Calculated properties

According to HSE06@PBE, MgSnO2 (space group P3m1) has a calculated band gap of 0.97 eV.

At the SevenNet-l3i5 (machine-learned potential) level, MgCdZn2O4 (space group P3m1) (+0.75% (11-20) biaxial strain) shows an energy relative to the unstrained cell of 0.758 meV/atom and a mean in-plane stress, positive in tension of 1.230 GPa.